{"compound": "BaRaZrSnO6", "space_group": "F-43m, cubic", "method": "MS0", "volume [Å³ per atom]": 15}